compound & symmetry & system & method & nearest-neighbour O–F distance, charge state +2 [Å] & nearest-neighbour O–F distance, charge state +1 [Å] & nearest-neighbour O–F distance, charge state 0 [Å] \\
\hline
calcium fluoride (CaF2) & Fm-3m & point defect O_i & DFT-HSE06 & 1.40 & 1.38 & 1.44 \\